First-principles data

scandium indium sulfide (ScInS$_3$) [#141] by HSE06+D3 -> enthalpy of formation -1.44 eV/atom